1. a 4-atom W cluster on Cu(100), unreacted with the surface: r²SCAN+rVV10 (remark: this method missed its lab check) energy of the heaped or upright form less the flat-lying form 1.62 eV
2. Au_6 adsorbed on a 2D h-BN monolayer, adsorption only, no surface reaction: GGA-PBEsol (remark: the same calculation in r2SCAN+rVV10 missed its lab check) energy of the heaped or upright form less the flat-lying form -0.29 eV
3. 6-atom Rh cluster on TiN(111) capped by 1 ML NH occupying the N sites of the following layer, adsorption only, no surface reaction: GGA-PBEsol (remark: the same calculation in r2SCAN+rVV10 missed its lab check; a lower flat form between the capping groups may have been missed; rests on an intact structure that is metastable against reacting with the surface; an idealized termination) energy of the heaped or upright form less the flat-lying form -3.09 eV
4. clean α-Al₂O₃(0001) surface with an adsorbed Ti_6 cluster, adsorption only, no surface reaction: rev-vdW-DF2 (remark: the same calculation in r2SCAN+rVV10 missed its lab check; the flat form isn't level) energy of the heaped or upright form less the flat-lying form -0.04 eV
5. Ta_6 on bare β-Mo₂N-type tetragonal W₂N(001), adsorption only, no surface reaction: RPBE (remark: the same calculation in r2SCAN+rVV10 missed its lab check; a larger cell may hold a lower, longer shape; rests on an intact structure that is metastable against reacting with the surface; the surface is metastable, as it has a lower form) energy of the heaped or upright form less the flat-lying form 0.39 eV
6. titanium cluster (n = 5) on a graphene support, adsorption only, no surface reaction: GGA-PBEsol (remark: the same calculation in r2SCAN+rVV10 missed its lab check) energy of the heaped or upright form less the flat-lying form -0.60 eV
7. W(110)-supported Mo5 cluster, adsorption only, no surface reaction: r²SCAN+rVV10 (remark: this method missed its lab check) energy of the heaped or upright form less the flat-lying form 1.90 eV
8. a 5-atom Au cluster on Pt(111), unreacted with the surface: GGA-PBEsol (remark: the same calculation in r2SCAN+rVV10 missed its lab check; a larger cell may hold a lower, longer shape) energy of the heaped or upright form less the flat-lying form 0.44 eV
9. a 4-atom Ag cluster on α-cristobalite SiO2(101) with 4.9 F per nm², unreacted with the surface: rev-vdW-DF2 (remark: the same calculation in r2SCAN+rVV10 missed its lab check) energy of the heaped or upright form less the flat-lying form 0.02 eV
10. a 4-atom Bi cluster on Ru(0001), with a quarter layer of O in hcp hollows (2×2), unreacted with the surface: RPBE (remark: the same calculation in r2SCAN+rVV10 missed its lab check; a larger cell may hold a lower, longer shape) energy of the heaped or upright form less the flat-lying form 1.57 eV
11. Au_6 on clean Si(100)-p(2×2) with buckled dimers, adsorption only, no surface reaction: rev-vdW-DF2 (remark: the same calculation in r2SCAN+rVV10 missed its lab check; a larger cell may hold a lower, longer shape; rests on an intact structure that is metastable against reacting with the surface) energy of the heaped or upright form less the flat-lying form 0.80 eV
12. Ir_6 on clean monoclinic HfO₂(1̄11), adsorption only, no surface reaction: HSE06+D3(BJ)//r²SCAN+rVV10 (remark: the same calculation in r2SCAN+rVV10 missed its lab check; rests on an intact structure that is metastable against reacting with the surface; the program warned about an electronic state) energy of the heaped or upright form less the flat-lying form -0.26 eV